| formula | system | functional | work function [eV] |
|---|---|---|---|
| ZrCoBC | (100)-oriented slab, ~10 Å thick, indexed on the ordered crystal's axes | DFT (r2SCAN) | 4.40 |